DFT results

PBEsol + Landauer transport run on Mn solute at the (11-24)[1-100] STGB in hcp Ru, substituting for Ru, 3.1 solute atoms per nm² (remark: the same calculation in r2SCAN missed its lab check on pure metals' clean boundaries; what a magnetic solute adds depends strongly on the functional; may not be converged) finished: specific resistance of one spin channel alone (spin up) = 1.31 fΩ m², specific resistance of one spin channel alone (spin down) = 1.39 fΩ m²
LDA + Landauer transport run on Ni impurity at the fcc Rh Σ9 (221)[1-10] symmetric tilt GB, substituting for Rh, 1.15 solute atoms per nm² (remark: the same calculation in r2SCAN missed its lab check on pure metals' clean boundaries; what a magnetic solute adds depends strongly on the functional; the functionals differ on the solute's moment; may not be converged; its magnetic state is unsure) finished: specific resistance of one spin channel alone (spin up) = 0.854 fΩ m², specific resistance of one spin channel alone (spin down) = 0.854 fΩ m²
PBEsol + Landauer transport run on (111)-twinned MnP-type NiSi with Ni replaced by Mn at the twin boundary, 0.88 solute atoms per nm² (remark: the same calculation in r2SCAN missed its lab check on pure metals' clean boundaries; what a magnetic solute adds depends strongly on the functional; may not be converged) finished: specific resistance of one spin channel alone (spin up) = 3.05 fΩ m², specific resistance of one spin channel alone (spin down) = 3.25 fΩ m²